DFT results

isolated Ir adatom at an In-alloyed A-type step edge on Ir(111) (In in alternate edge sites); PBEsol (remark: the same calculation in r2SCAN+rVV10 missed its lab check on metal adatoms; the adatom is metastable, as it's lower once it enters or rearranges the surface; the added element's arrangement is assumed); adsorption energy at the step's foot, from the free atom (negative if bound) -7.616 eV
a single Cu adatom at a close-packed step, with In in every second site of its edge, of Cu(100); PBEsol (remark: the same calculation in r2SCAN+rVV10 missed its lab check on metal adatoms; the adatom is metastable, as it's lower once it enters or rearranges the surface; the added element's arrangement is assumed); adsorption energy at the step's foot, from the free atom (negative if bound) -3.848 eV
a single Cu adatom at a B step (with a triangular microfacet) of Ru(0001); r²SCAN+rVV10 (remark: this method missed its lab check on metal adatoms; the slab's magnetism may be an artefact); adsorption energy at the step's foot, from the free atom (negative if bound) -4.159 eV